Computed values

Formula; Space group; System; Method; Remark; Result
substitutional Sc at the Si site 4.2 Å below the Ru/Si-terminated CsCl-type RuSi(110) surface; -; -; RPBE on rescaled rev-vdW-DF2 geometries; the same calculation in rev-vdW-DF2 missed its lab check on pure metals; substitutional formation energy E_form (Sc supplied by solid scandium, Si removed to solid silicon) -0.58 eV
amorphous indium gallium zinc oxide with an atomic ratio of In:Ga:Zn = 2:1:2; -; "Ga atom (bonded to 4 O; to 5 O without the defect; 2.07 Å from the defect) at an O vacancy (charge +2; the missing O was bonded to 1 In, 1 Ga and 2 Zn; nearest metals Ga at 2.1 Å, Zn at 2.4 Å, In at 2.6 Å, Zn at 2.8 Å and In at 3.1 Å)"; LAK on r²SCAN geometries; "such values missed their lab check; a learned potential made the glass; includes a lasting rearrangement of the glass"; ⁷¹Ga quadrupole coupling C_Q (eQV_zz/h) 25.6 MHz
single Ir adatom on monolayer h-BN under 3% of biaxial tension; -; -; r²SCAN+rVV10; functionals disagree on its spin; "nearest B neighbor distance at the minimum-energy binding site 2.39 Å; elevation above the unadsorbed surface's outermost atom at the energetically lowest site 1.87 Å; Bader charge at the most stable site -0.04 e; abs(ms) of the adatom from Hirshfeld partitioning, lowest-energy adsorption site 2.57 μ_B"
β-Si3N4; P63/m; C on Si's site next to a vacancy of N, on the N site with 3 Si neighbours at a mean 1.74 Å, net spin 1 μB at charge -2 and 0 μB at charge -3, in a metastable form at charge -2; r²SCAN; "it has rearranged away from the named sites; the same atoms are lower as another defect; this method missed its lab check"; "(2-/3-) defect level above the top of the valence band 3.22 eV; (2-/3-) defect level below the bottom of the conduction band 1.77 eV"
2H-AlN; -; Zr-Sc pair (Zr_Al–Sc_Al), charge 0, spin 1/2, about C1 symmetry, nucleus: Al with 4 N at 1.88 to 1.89 Å, 5.31 Å from the atom with the most spin; DD-PBE0 on HSE06 geometries; -; "aluminum-27 nuclear quadrupole coupling eQV_zz/h 1.63 MHz; net unpaired spin inside the atomic Voronoi polyhedron 0.004 electrons"
chd adsorbed on Mo/Si-terminated tetragonal MoSi2(110); -; chd: 1,3-cyclohexadiene; detailed balance with unit sticking on r²SCAN+rVV10//rev-vdW-DF2; the same calculation in rev-vdW-DF2 missed its lab check on binding energies; "base-10 logarithm of the desorption rate constant in s⁻¹ at 200 °C -3.2; base-10 logarithm of the desorption rate constant in s⁻¹ at 300 °C 0.6; base-10 logarithm of the desorption rate constant in s⁻¹ at 400 °C 3.2"
monoclinic ZrO2; P21/c; Nb on Zr's site next to interstitial O, charge -2, spin 1/2, about C1 symmetry, nucleus: Zr with 7 O at 2.05 to 2.38 Å, 3.42 Å from the atom with the most spin; DD-PBE0 on HSE06 geometries; "hardly checked against measurements for such a metal; the isotropic part lacks core polarization"; ⁹¹Zr anisotropic hyperfine coupling constant b (A∥ = a + 2b) 0.45 MHz
InGaZnO4; P2/m; Mn replacing Ga (Mn_Ga), Ga and Zn ordered in rows, charge -1, spin 5/2, about Cs symmetry, nucleus: O with 1 Ga at 1.84 Å, 2 Zn at 1.94 to 2.19 Å and 1 Mn at 2.07 Å, 2.07 Å from the atom with the most spin, mean of 2 alike; r²SCAN on HSE06 geometries; -; "¹⁷O quadrupolar coupling constant CQ -3.35 MHz; net unpaired spin inside the atomic Voronoi polyhedron 0.073 electrons"
amorphous Ga-Zn oxide (Ga:Zn = 5:1); -; "O atom (bonded to 3 Ga; 2.73 Å from the defect) at an O vacancy (charge 0; the missing O was bonded to 3 Ga; nearest metals Ga at 1.5 Å, Ga at 1.6 Å, Ga at 2.1 Å, Ga at 3.6 Å and Ga at 3.7 Å)"; r²SCAN; "such values missed their lab check; a learned potential made the glass"; "electric quadrupole coupling constant C_Q of the O-17 nucleus 5.42 MHz; EFG asymmetry parameter η 0.68"
homogeneous gas reaction in which CrO2Cl2 and SiH2I2 swap ligands to yield CrO2ClI and SiH2ClI; -; -; transition-state theory with Eckart tunneling on PW6B95-D3(BJ)//ωB97X-D3(BJ); not checked against measurements; "decadic logarithm of the reaction rate constant in cm³ per molecule per second at 100 °C in the high-pressure limit -28.1; decadic logarithm of the reaction rate constant in cm³ per molecule per second at 200 °C in the high-pressure limit -25.4; decadic logarithm of the reaction rate constant in cm³ per molecule per second at 300 °C in the high-pressure limit -23.6; decadic logarithm of the reaction rate constant in cm³ per molecule per second at 400 °C in the high-pressure limit -22.3"
α-Al2O3; R-3c; Ga on Al's site next to Ge on Al's site, charge 0, spin 1/2, about C3 symmetry, nucleus: Al with 6 O at 1.84 to 1.98 Å, 3.59 Å from the atom with the most spin, mean of 3 alike; PBEsol on HSE06 geometries; "this charge is never the stable one; the isotropic part lacks core polarization"; "isotropic hyperfine parameter a for ²⁷Al 8.79 MHz; ²⁷Al anisotropic hyperfine constant b (A∥ = a + 2b) 0.63 MHz"
slab model of the orthorhombic Pca21 HfO2 (100) surface (free-standing, 6 cation layers); -; c-polar, 1×2 surface cell (51 Å²), clean faces, 1 Al_Hf + 1 F_O, both at the outermost cation layer; r²SCAN+rVV10; not checked against measurements; "mean CN_eff(Al) 3.9; average bond length around aluminum 1.775 Å; average q_Bader(Al) 2.48 e; ⟨N_cat⟩ of F 1; average bond length around fluorine 1.920 Å; average q_Bader(F) -0.71 e"